DFT results

HSE06 run on Mo2BiRbO8 [No. 14] finished: calculated VBM–CBM gap = 4.07 eV
HSE06 run on ordered Mg0.5Zn0.5GeAs2 [No. 7] finished: calculated VBM–CBM gap = 1.28 eV
r2SCAN+rVV10 run on AgLiTe [No. 216] finished: calculated VBM–CBM gap = 1.20 eV
r2SCAN+U run on V2AgKTe2O12 [No. 9] finished: calculated VBM–CBM gap = 1.90 eV
HSE06 run on WTiZnO6 [No. 1] finished: calculated VBM–CBM gap = 4.86 eV
HSE06 run on Cu2Mg11Sb8 [No. 2] finished: calculated VBM–CBM gap = 0.86 eV
B3LYP run on ramsdellite-type TiO2 finished: calculated VBM–CBM gap = 4.38 eV; vs expt.: TiO2 (phase not stated): band gap = 3.0 eV (bulk)
HSE06 run on ScHS [No. 109] finished: calculated VBM–CBM gap = 2.77 eV
r2SCAN run on Heusler SnTiCo2 finished: calculated VBM–CBM gap = 0.00 eV
HSE06 run on WZnN2 [No. 156] finished: calculated VBM–CBM gap = 0.44 eV
HSE06 run on MnCaSiS4 [No. 23] finished: calculated VBM–CBM gap = 3.47 eV
HSE06 run on Lu3B5O12 [Pmna] finished: calculated VBM–CBM gap = 7.17 eV
r2SCAN run on Tm3O4F [No. 12] (remark: 4f levels left out) finished: calculated VBM–CBM gap = 4.47 eV
HSE06 run on Mg2Bi4NaO4F9 [No. 15] finished: calculated VBM–CBM gap = 4.49 eV
HSEsol run on TlCaF3 [R3c] finished: calculated VBM–CBM gap = 5.50 eV
HSE06 run on MoRu2Zn [Fm-3m] finished: calculated VBM–CBM gap = 0.00 eV